We ran optB88-vdW on monoclinic C$_{5}$H$_{4}$Br$_{2}$OS$_{2}$ (C2/c) and found that its hole conductivity effective mass (directional harmonic mean) is 1.147 m_e.
We ran r2SCAN+rVV10 on triclinic RuTeCl (P-1) (ordering with P-1 symmetry, 62% of pairs unlike) (remark: doubtful: the gap is so narrow that the bands may be inverted) and found that its hole conductivity effective mass (directional harmonic mean) is 0.934 m_e.
When orthorhombic SiCl$_{2}$F$_{3}$I (Cmce) is calculated with r2SCAN+D4+SOC, the hole conductivity effective mass (directional harmonic mean) is 1.437 m_e.
When rhombohedral ScBiS$_{3}$ (R3c) (biaxially strained by +2% in the (0001) plane, cell otherwise fixed) is calculated with r²SCAN (remark: doubtful: two programs disagree under PBEsol), the hole conductivity effective mass (directional harmonic mean) is 1.036 m_e.
When cubic xenon (Im-3m) ([001]–[110] shear strain: +1.2%) is calculated with HSE06+D3 (remark: doubtful), the hole conductivity effective mass (directional harmonic mean) is 2.061 m_e.
We ran r2SCAN+D3(BJ) on C12H8AgN5Se3 (C2) and found that its hole conductivity effective mass (directional harmonic mean) is 0.624 m_e.
We ran GGA-PBEsol on C14H14I6Sn (Cc) and found that its hole conductivity effective mass (directional harmonic mean) is 0.784 m_e.
When tetragonal ordered Sn$_{0.625}$Ge$_{0.375}$O (P4mm) is calculated with rev-vdW-DF2, the hole conductivity effective mass (directional harmonic mean) is 2.362 m_e.
When rhombohedral IGZO (R3m) ([11-20]–[1-100] shear strain: +3%) is calculated with GGA-PBEsol (remark: doubtful), the hole conductivity effective mass (directional harmonic mean) is 1.031 m_e.
We ran rVV10 on triclinic C$_{12}$H$_{14}$Cl$_{4}$N$_{4}$O$_{2}$Pt (P-1) (remark: doubtful) and found that its hole conductivity effective mass (directional harmonic mean) is 7.837 m_e.
We ran LDA on tetragonal ordered Ga$_{0.5}$Al$_{0.5}$As (P-4m2) ([100]–[001] shear strain: +1.8%) and found that its hole conductivity effective mass (directional harmonic mean) is 0.164 m_e, its strain energy per atom is 1.274 meV atom⁻¹ and its shear stress τ is 1.017 GPa.
We ran vdW-DF-C09 on CrFCl2 (Immm) (+2% biaxial strain in the (001) plane, other dimensions held) (remark: doubtful) and found that its hole conductivity effective mass (directional harmonic mean) is 2.761 m_e.
We ran GGA-PBEsol on orthorhombic perovskite barium titanate ([010]–[100] shear strain: +1.5%) (remark: doubtful) and found that its hole conductivity effective mass (directional harmonic mean) is 1.205 m_e.
When hexagonal YInCO (P6$_{3}$mc) is calculated with OFR2, the hole conductivity effective mass (directional harmonic mean) is 0.524 m_e and the median energy of optical transitions is 4.602 eV.
We ran rVV10 on hexagonal InB$_{2}$N$_{3}$ (P6$_{3}$/m) (2 GPa) and found that its hole conductivity effective mass (directional harmonic mean) is 1.646 m_e.
We ran rev-vdW-DF2 on cubic NaCaPbNbO$_{6}$ (F-43m) (remark: doubtful) and found that its hole conductivity effective mass (directional harmonic mean) is 1.462 m_e.